A hafnium atom occupying an indium lattice site (Hf(In)) in zinc-blende indium phosphide (space group F-43m) (defect charge of +1) was studied in HSE06, where its Hf–P distance to the 4 nearest P neighbors equals 2.52 Å and its spring constant along the Hf–P axis for each of the 4 nearest P atoms equals 8.0 eV/Å².